Calculations on interstitial C atom at the boundary between fcc Cu grains meeting on (1 -4 1)/(-11 -4 5), asymmetric Σ27, 35.4° (65 sites prescreened with a machine-learned potential, this one at rank 10 from the most stable, 1.23 solute atoms per square nanometre) with r²SCAN + Landauer transport (remark: this method missed its lab check on pure metals' clean boundaries) yield an additional specific resistance due to the solute of 0.142 fΩ m², a specific resistance of 0.309 fΩ m², a mean electron reflectance of 25.9 % and a Landauer conductance per unit area of 0.8382 ×10¹⁵ S/m².
With LAK + Landauer transport, we obtain for O at the Σ3 (112)[1-10] symmetric tilt grain boundary (coherent twin) in bcc Mo (interstitial, 2.74 solute atoms per nm²) (remark: the same calculation in r2SCAN missed its lab check on pure metals' clean boundaries; may not be converged) an additional specific resistance due to the solute of 0.214 fΩ m², a specific resistance of 0.890 fΩ m², a mean electron reflectance of 50.7 % and a Landauer conductance per unit area of 0.5690 ×10¹⁵ S/m².
With PBEsol + Landauer transport, we obtain for interstitial C atom at the boundary between fcc Rh grains meeting on (1 -4 1)/(-11 -4 5), asymmetric Σ27, 35.4° (129 sites prescreened with a machine-learned potential, this one at rank 16 from the most stable, 1.09 solute atoms per square nanometre) (remark: the same calculation in r2SCAN missed its lab check on pure metals' clean boundaries) an additional specific resistance due to the solute of 0.023 fΩ m², a specific resistance of 0.478 fΩ m², a R̄ (incident from (1 -4 1) grain) of 53.0 %, a R̄ (incident from (-11 -4 5) grain) of 52.6 % and a Landauer conductance per unit area of 1.103 ×10¹⁵ S/m².
Calculations on S at the Σ7 (21-30)[0001] symmetric tilt grain boundary in hcp Ru (substituting for Ru, 1.64 solute atoms per nm²) with PBEsol + Landauer transport (remark: the same calculation in r2SCAN missed its lab check on pure metals' clean boundaries; may not be converged) yield an additional specific resistance due to the solute of 0.13 fΩ m², a specific resistance of 0.710 fΩ m², a mean electron reflectance of 50.9 % and a Landauer conductance per unit area of 0.7168 ×10¹⁵ S/m².
With PBEsol + Landauer transport, we obtain for interstitial F at the Σ3 (111)[1-10] STGB in CsCl-structured NiAl (boundary loaded with 1.76 solute atoms per nm²) (remark: the same calculation in r2SCAN missed its lab check on pure metals' clean boundaries; may not be converged) an additional specific resistance due to the solute of 0.173 fΩ m², a specific resistance of 0.852 fΩ m², a mean electron reflectance of 48.0 % and a Landauer conductance per unit area of 0.5635 ×10¹⁵ S/m².
With PBEsol + Landauer transport, we obtain for H at the asymmetric 61.9° grain boundary (1 -5 5)/(-7 -1 1) (Σ17) in fluorite CoSi2 (lowest-energy decoration found, 3.96 solute atoms per nm²) (remark: the same calculation in r2SCAN missed its lab check on pure metals' clean boundaries; may depend on the cell's size; may not be converged) an additional specific resistance due to the solute of -0.25 fΩ m², a specific resistance of 2.61 fΩ m², a R̄ (incident from (1 -5 5) grain) of 67.8 %, a R̄ (incident from (-7 -1 1) grain) of 67.6 % and a Landauer conductance per unit area of 0.2596 ×10¹⁵ S/m².
With LAK + Landauer transport, we obtain for RuAl (CsCl structure) Σ3 (111)[1-10] STGB containing S substituted for Ru (boundary loaded with 6.49 solute atoms per nm²) (remark: the same calculation in r2SCAN missed its lab check on pure metals' clean boundaries; the solute changed the boundary's structure; the functionals differ widely on the added resistance; may not be converged) an additional specific resistance due to the solute of 0.010 fΩ m², a specific resistance of 1.54 fΩ m², a mean electron reflectance of 68.1 % and a Landauer conductance per unit area of 0.4421 ×10¹⁵ S/m².
Calculations on the Σ5 (210) symmetric tilt grain boundary about the [001] axis in L12 Al3Sc, with Ti substituting for Sc (boundary loaded with 2.68 solute atoms per nm²) with LAK + Landauer transport (remark: the same calculation in r2SCAN missed its lab check on pure metals' clean boundaries; may not be converged) yield an additional specific resistance due to the solute of 0.11 fΩ m², a specific resistance of 1.67 fΩ m², a mean electron reflectance of 49.0 % and a Landauer conductance per unit area of 0.2927 ×10¹⁵ S/m².
Calculations on B at the Σ5 (210)[001] symmetric tilt grain boundary of Ir (fcc) (interstitial site, solute coverage 3.03 atoms/nm²) with r²SCAN + Landauer transport (remark: this method missed its lab check on pure metals' clean boundaries; may not be converged) yield an additional specific resistance due to the solute of 0.016 fΩ m², a specific resistance of 0.471 fΩ m², a mean electron reflectance of 49.1 % and a Landauer conductance per unit area of 1.043 ×10¹⁵ S/m².
Calculations on substitutional Cl on Si sites at the (011) twin boundary in C54 TiSi2 (0.88 solute atoms nm⁻², cell setting with a shortest and c longest) with r²SCAN + Landauer transport (remark: this method missed its lab check on pure metals' clean boundaries) yield an additional specific resistance due to the solute of 0.169 fΩ m², a specific resistance of 0.993 fΩ m², a mean electron reflectance of 37.8 % and a Landauer conductance per unit area of 0.3805 ×10¹⁵ S/m².